Within r2SCAN meta-GGA, InPS4 in I-4, no. 82 (remark: signs depend on the cell's orientation) is found to have a d14 coefficient of -1.6 pC/N, a d15 coefficient of -1.3 pC/N, a d31 coefficient of -5.9 pC/N and a d36 coefficient of -16.2 pC/N.

Ba2Hf7O16 in R-3, no. 148 (absolute temperature 300 K) was studied in r2SCAN meta-GGA, where its frequency at 50% cumulative lattice thermal conductivity for 100 nm grains equals 70 cm-1 and its frequency at 90% cumulative lattice thermal conductivity for 100 nm grains equals 191 cm-1.

LiVPO4 in Cmcm, no. 63 was studied in r²SCAN+U, where its rms atomic displacement of lithium per Cartesian direction at 0 K equals 0.087 angstrom, its rms atomic displacement of vanadium per Cartesian direction at 0 K equals 0.039 angstrom, its rms atomic displacement of phosphorus per Cartesian direction at 0 K equals 0.038 angstrom and its rms atomic displacement of oxygen per Cartesian direction at 0 K equals 0.055 angstrom.

Within r2SCAN meta-GGA, Y2Ge2O7 in P43212 (remark: signs depend on the cell's orientation) is found to have an electronic contribution to the Pockels coefficient r41 of 0.00 pm/V.